DFT results

Q: What does r2SCAN + transition-state theory give for interstitial H in amorphous In-Ga-Zn-O with an In:Ga:Zn atomic ratio of 1:2:1 (171-atom sample no. 4) (remark: a learned potential made the glass; the activation energy is too high, to judge by measurements)?
A: The log10(D [cm²/s]) (q = +1, T = 100 °C) is -21.2, the log10(D [cm²/s]) (q = +1, T = 200 °C) is -17.0, the log10(D [cm²/s]) (q = +1, T = 300 °C) is -14.3 and the log10(D [cm²/s]) (q = +1, T = 400 °C) is -12.4.

Q: What does HSE06 (relaxed in HSE06) + transition-state theory with r2SCAN prefactors give for an O vacancy in amorphous In-Ga-Zn oxide (In:Ga:Zn = 1:1:2) (162-atom sample no. 7) (remark: a learned potential made the glass; not checked against measurements; corrected for the glass's own relaxation)?
A: The trap-limited defect diffusivity at 100 °C as log10(D in cm²/s), E$_{F}$ at the CBM, trapping in charge state 0 is -21.1, the trap-limited defect diffusivity at 200 °C as log10(D in cm²/s), E$_{F}$ at the CBM, trapping in charge state 0 is -16.8, the trap-limited defect diffusivity at 300 °C as log10(D in cm²/s), E$_{F}$ at the CBM, trapping in charge state 0 is -14.2 and the trap-limited defect diffusivity at 400 °C as log10(D in cm²/s), E$_{F}$ at the CBM, trapping in charge state 0 is -12.4.

Q: What does r2SCAN + transition-state theory give for an O vacancy in amorphous Ga-Zn oxide (Ga:Zn = 5:1) (174-atom sample no. 6) (remark: a learned potential made the glass; not checked against measurements)?
A: The trap-limited defect diffusivity at 100 °C as log10(D in cm²/s), E$_{F}$ at the CBM, trapping in charge state 0 is -27.9, the trap-limited defect diffusivity at 200 °C as log10(D in cm²/s), E$_{F}$ at the CBM, trapping in charge state 0 is -21.9, the trap-limited defect diffusivity at 300 °C as log10(D in cm²/s), E$_{F}$ at the CBM, trapping in charge state 0 is -18.1 and the trap-limited defect diffusivity at 400 °C as log10(D in cm²/s), E$_{F}$ at the CBM, trapping in charge state 0 is -15.4.

Task: estimate the r2SCAN + transition-state theory result for oxygen vacancy point defect in non-crystalline InGaZnO$_{4}$ (168-atom sample no. 6) (remark: a learned potential made the glass; not checked against measurements).
Answer: trap-limited defect diffusivity at 100 °C as log10(D in cm²/s), E$_{F}$ at the CBM, trapping in charge state 0 -18.6, trap-limited defect diffusivity at 200 °C as log10(D in cm²/s), E$_{F}$ at the CBM, trapping in charge state 0 -14.9, trap-limited defect diffusivity at 300 °C as log10(D in cm²/s), E$_{F}$ at the CBM, trapping in charge state 0 -12.6 and trap-limited defect diffusivity at 400 °C as log10(D in cm²/s), E$_{F}$ at the CBM, trapping in charge state 0 -11.1

Task: estimate the HSE06 + transition-state theory with r2SCAN prefactors result for oxygen vacancy in amorphous Ga–Zn–O (Ga:Zn = 1:5) (150-atom sample no. 1) (remark: a learned potential made the glass; not checked against measurements).
Answer: trap-limited defect diffusivity at 100 °C as log10(D in cm²/s), E$_{F}$ at the CBM, trapping in charge state 0 -21.5, trap-limited defect diffusivity at 200 °C as log10(D in cm²/s), E$_{F}$ at the CBM, trapping in charge state 0 -17.3, trap-limited defect diffusivity at 300 °C as log10(D in cm²/s), E$_{F}$ at the CBM, trapping in charge state 0 -14.6 and trap-limited defect diffusivity at 400 °C as log10(D in cm²/s), E$_{F}$ at the CBM, trapping in charge state 0 -12.7

Task: estimate the HSE06 (relaxed in HSE06) + transition-state theory with r2SCAN prefactors result for interstitial H in amorphous In-Ga-Zn-O with an In:Ga:Zn atomic ratio of 2:1:3 (162-atom sample no. 7) (remark: a learned potential made the glass; the activation energy is too high, to judge by measurements).
Answer: trap-limited defect diffusivity at 100 °C as log10(D in cm²/s), E$_{F}$ at the CBM, trapping in charge state -1 -18.1, trap-limited defect diffusivity at 200 °C as log10(D in cm²/s), E$_{F}$ at the CBM, trapping in charge state -1 -14.6, trap-limited defect diffusivity at 300 °C as log10(D in cm²/s), E$_{F}$ at the CBM, trapping in charge state -1 -12.3 and trap-limited defect diffusivity at 400 °C as log10(D in cm²/s), E$_{F}$ at the CBM, trapping in charge state -1 -10.7

Task: estimate the DD-PBE0 + transition-state theory with r2SCAN prefactors result for interstitial H in amorphous In-Ga-Zn oxide (In:Ga:Zn = 1:1:4) (156-atom sample no. 6) (remark: a learned potential made the glass; the activation energy is too high, to judge by measurements).
Answer: log10(D [cm²/s]) (q = +1, T = 100 °C) -17.4, log10(D [cm²/s]) (q = +1, T = 200 °C) -13.9, log10(D [cm²/s]) (q = +1, T = 300 °C) -11.6 and log10(D [cm²/s]) (q = +1, T = 400 °C) -10.0

Q: What does HSE06 + transition-state theory with r2SCAN prefactors give for oxygen vacancy in amorphous In–Ga–Zn–O (In:Ga:Zn = 1:3:2) (168-atom sample no. 5) (remark: a learned potential made the glass; not checked against measurements)?
A: The log10(D [cm²/s]) (q = +2, T = 100 °C) is -22.8, the log10(D [cm²/s]) (q = +2, T = 200 °C) is -18.2, the log10(D [cm²/s]) (q = +2, T = 300 °C) is -15.1 and the log10(D [cm²/s]) (q = +2, T = 400 °C) is -13.0.

Q: What does HISS + transition-state theory with r2SCAN prefactors give for interstitial H in amorphous In-Ga-Zn-O with an In:Ga:Zn atomic ratio of 1:4:1 (174-atom sample no. 4) (remark: a learned potential made the glass; the activation energy is too high, to judge by measurements)?
A: The trap-limited defect diffusivity at 100 °C as log10(D in cm²/s), E$_{F}$ at the CBM, trapping in charge state -1 is -24.4, the trap-limited defect diffusivity at 200 °C as log10(D in cm²/s), E$_{F}$ at the CBM, trapping in charge state -1 is -19.8, the trap-limited defect diffusivity at 300 °C as log10(D in cm²/s), E$_{F}$ at the CBM, trapping in charge state -1 is -16.8 and the trap-limited defect diffusivity at 400 °C as log10(D in cm²/s), E$_{F}$ at the CBM, trapping in charge state -1 is -14.6.

Q: What does r2SCAN + transition-state theory give for amorphous Ga$_{2}$O$_{3}$ containing an H_i defect (180-atom sample no. 1) (remark: a learned potential made the glass; the activation energy is too high, to judge by measurements)?
A: The log10(D [cm²/s]) (q = +1, T = 100 °C) is -18.4, the log10(D [cm²/s]) (q = +1, T = 200 °C) is -14.6, the log10(D [cm²/s]) (q = +1, T = 300 °C) is -12.2 and the log10(D [cm²/s]) (q = +1, T = 400 °C) is -10.5.

Task: estimate the HISS + transition-state theory with r2SCAN prefactors result for oxygen vacancy in amorphous In–Ga–Zn–O (In:Ga:Zn = 3:1:1) (168-atom sample no. 5) (remark: a learned potential made the glass; not checked against measurements; corrected for the glass's own relaxation).
Answer: log10(D [cm²/s]) (q = +2, T = 100 °C) -15.8, log10(D [cm²/s]) (q = +2, T = 200 °C) -12.7, log10(D [cm²/s]) (q = +2, T = 300 °C) -10.8 and log10(D [cm²/s]) (q = +2, T = 400 °C) -9.4

Task: estimate the r2SCAN + transition-state theory result for interstitial H in amorphous Ga-Zn oxide (Ga:Zn = 1:1) (162-atom sample no. 4) (remark: a learned potential made the glass; the activation energy is too high, to judge by measurements).
Answer: trap-limited defect diffusivity at 100 °C as log10(D in cm²/s), E$_{F}$ at the CBM, trapping in charge state -1 -16.9, trap-limited defect diffusivity at 200 °C as log10(D in cm²/s), E$_{F}$ at the CBM, trapping in charge state -1 -13.7, trap-limited defect diffusivity at 300 °C as log10(D in cm²/s), E$_{F}$ at the CBM, trapping in charge state -1 -11.6 and trap-limited defect diffusivity at 400 °C as log10(D in cm²/s), E$_{F}$ at the CBM, trapping in charge state -1 -10.1